Simulation summary

Q: What does DFT-HSE06 give for the B-H pair (B(C)–H(i)) in C (No. 227) (in its lowest form at each charge)?
A: The change in formation energy at a hydrostatic volume change of -1.5% (charge 0) is 185 meV, the change in formation energy at a hydrostatic volume change of +1.5% (charge 0) is -186 meV, the change in formation energy at -2% biaxial strain in the (001) plane in the most favourable orientation (charge 0) is 389 meV, the change in formation energy at +2% biaxial strain in the (001) plane in the most favourable orientation (charge 0) is -465 meV, the change in formation energy at -1% strain under uniaxial stress along [110] in the most favourable orientation (charge 0) is 88 meV and the change in formation energy at +1% strain under uniaxial stress along [110] in the most favourable orientation (charge 0) is -142 meV.

Q: What does HSE06 on r²SCAN+rVV10 geometries give for a vacancy of Li at the 180° domain wall on (11-20) in R3c LiTaO3 (the Y wall, charge -1, defect at (0.25, 0.25, 0.25) of the non-polar parent's rhombohedral cell, one defect per 81 Å² of wall) (remark: not checked against measurements; uncorrected for its images' field, which can attract the wall)?
A: The barrier for the wall to step through the defect (easier direction) is 0.062 eV, the barrier for the wall to step through the defect (harder direction) is 0.091 eV, the highest overall climb for the wall to pass the defect (easier direction) is 0.156 eV and the highest overall climb for the wall to pass the defect (harder direction) is 0.158 eV.

Task: estimate the HSE06-D3(BJ)//r²SCAN+rVV10 result for the reaction [C6H5N]H* + HfCl4 → [C6H5N]HfCl3* + HCl at a full inhibitor layer of aniline (bound by aniline + OH* → C6H6N* + H2O; 3.6 per nm²) on wurtzite CoO(0001) with 5.7 bridging OH per nm² (a model of cobalt's native oxide) (1.40 nm² cell) (remark: not checked against measurements; from a constrained structure, not a true saddle; the products lie above the transition state).
Answer: transition-state energy (relative to the separated reactants) 0.86 eV

Task: estimate the r²SCAN+rVV10//rev-vdW-DF2 result for the reaction CH2CHCHCO* + O* → CHCHCHCO* + OH* on Ru(0001) (remark: the same calculation in rev-vdW-DF2 missed its lab check).
Answer: activation barrier from the separately adsorbed reactants 1.71 eV

Task: estimate the HISS result for N_O + H near the interface of amorphous HfO2 on amorphous InGaZn4O7 (2.7 Å into the amorphous InGaZn4O7 from interface 1) (remark: one site in one model; a metastable level in HSE06; the passivant doesn't stay bonded at the defect; the same calculation in HSE06 missed its lab check).
Answer: transition level above valence band of amorphous InGaZn4O7 (+1/0) 1.45 eV

Task: estimate the DFT-PBEsol result for the band of the torsion of CH3 bonded to C (mixed with the skeletal bend at Hf bonded to three N and O; skeletal bend at N bonded to two C and Hf; one mode per cell) at the reacting site after the step O-H* + Hf(NEtMe)4 → O-Hf(NEtMe)3* + HNEtMe on dimerized Si(100)-(2×1) slab with one Si–OH and one Si–H bond per dimer (all Si–OH on the same side of the row) (1.2 nm² cell) (remark: the product may have lower forms).
Answer: harmonic wavenumber 299 cm-1

Q: What does r²SCAN+rVV10//rev-vdW-DF2 give for Ir(CH3C(O)CHC(CH2)O)(ads) on IrAl(110) (Al/Ir-terminated) (remark: the same calculation in rev-vdW-DF2 missed its lab check)?
A: The formation energy (against Ir(s), CH4(g), H2O(g) and H2(g)) is 6.33 eV.

Q: What does rev-vdW-DF2//r²SCAN+rVV10 give for the reaction GeH4(g) + Cl* → GeH3* + HCl(g) (exchange with a surface group; the two bonds swap partners) at a surface Ge atom next to Ge on Cl-covered Si(001)-2×1 (2.36 nm² cell) (remark: not checked against measurements; includes a rearrangement after desorption)?
A: The overall barrier (largest rise from any state to a later one, desorption included) is 1.39 eV.

Q: What does PBE0-D3(BJ) give for gaseous NbCl4(OSiMe3)?
A: The shortest Nb-Cl distance (centre to ligand) is 2.296 Å, the longest Nb-Cl distance (centre to ligand) is 2.347 Å, the Nb-O distance (centre to ligand) is 1.795 Å, the intrinsic atomic orbital charge on the central Nb is 1.44 e and the Bader charge on the central Nb is 2.57 e.

Q: What does DD-PBE0 give for F on O's site in amorphous In-Zn oxide (In:Zn = 1:1) (at an O site originally bonded to Zn at 1.87 Å, Zn at 1.95 Å, In at 2.03 Å) (remark: a learned potential made the glass; not checked against measurements; one site in one model)?
A: The transition level below conduction band (+1/-1) is -0.16 eV.

Task: estimate the r²SCAN+rVV10 result for layered hexagonal (held flat) AlN with Gd on 16.7% of the cation sites (clamped to the wurtzite phase's (0001) plane at -2% biaxial strain, one quasi-random Al40Gd8N48 cell).
Answer: volume per cation site 22.64 Å³, c/a ratio 1.653 and mean in-plane stress (positive if tensile) -20.3 GPa

Q: What does scalar-relativistic r²SCAN give for a neutral O atom interacting with a neutral Sr atom in vacuum (lowest electronic state found)?
A: The highest occupied orbital energy (0.15 Å apart) is -4.38 eV, the highest occupied orbital energy (0.2 Å apart) is -4.32 eV, the highest occupied orbital energy (0.25 Å apart) is -4.42 eV, the highest occupied orbital energy (0.3 Å apart) is -4.13 eV, the highest occupied orbital energy (0.35 Å apart) is -3.54 eV and the highest occupied orbital energy (0.4 Å apart) is -4.59 eV.